compound	symmetry	case	method	remark	result	lab value
monoclinic AlGa2P3	Cm, monoclinic	external pressure of 4 GPa	PBEsol+D3	-	average volume per atom 19.5 A^3/atom	-
tetragonal AlMgPt2	P4/mmm, tetragonal	+1% uniaxial deformation along [001], cell otherwise fixed	DFT-r2SCAN	-	D(E) averaged from about 0.2 eV below to about 0.2 eV above E_F 0.261 states/eV per atom; average v_F 7.992 10⁵ m/s; strain energy E_s 1.014 meV atom⁻¹; uniaxial stress σ (positive in tension) 2.204 GPa	-
Zn2Ge2PAs3	Fmm2	-	PET-OMat-S (machine-learned potential)	-	average volume per atom 22.7 A^3/atom	-
tetragonal O7Sr3Zr2	I4/mmm, tetragonal	-	DFT-PBEsol	-	average volume per atom 14.7 A^3/atom	-
Ba2CuO2ClBr	I4mm	on the lattice of Sr2CuO2ClBr	PBEsol+DMFT	-	largest local d moment surviving at long times in the paramagnet 0.789 μ_B; largest instantaneous d-shell magnetic moment 0.914 μ_B	-
cubic Ni7W	Fm-3m, cubic	-	OFR2	doubtful: it includes the strain energy of another functional's geometry	formation energy 0.02 eV/atom	-
rhombohedral ordered PbS0.25Te0.75	R-3m, rhombohedral	-	DFT-PBEsol	doubtful	effective mass of electrons 0.27 m_e	-
rhombohedral Al3CuPt3	R3m, rhombohedral	-	DFT-PBEsol	-	average volume per atom 14.5 A^3/atom	-
hexagonal C2SeSn4Te	P-6m2, hexagonal	-	PET-MAD-S 1.6 (machine-learned potential)	-	average volume per atom 20.3 A^3/atom	-
trigonal barium titanium oxide (BaTiO3)	P3m1, trigonal	-	DFT-PBEsol	-	formation energy -2.73 eV/atom	BaTiO3 (P4mm): formation enthalpy = -1647 kJ/mol (298 K)
NiAs-type barium monoxide	-	in the unit cell of RaO	r²SCAN+SOC	-	reciprocal of the direction-averaged inverse hole effective mass 0.931 m_e	-
trigonal As2BGa2Sb	P3m1, trigonal	-	DFT (LDA)	-	average volume per atom 20.6 A^3/atom	-
Hf5MoC6	C2/m	-	PET-OMAD-S (machine-learned potential)	-	bulk elastic modulus 246 GPa	-
orthorhombic BPt2	Pnnm, orthorhombic	-	DFT-PBEsol	-	formation energy -0.25 eV/atom	-
trigonal Ag2Ga2ScSr	P-3m1, trigonal	-	DFT-PBEsol	-	bulk elastic modulus 63 GPa	-
Fe3AlN4	R3m	+2.4% biaxial strain in the (0001) plane	DFT-PBEsol	-	average volume per atom 9.8 A^3/atom	-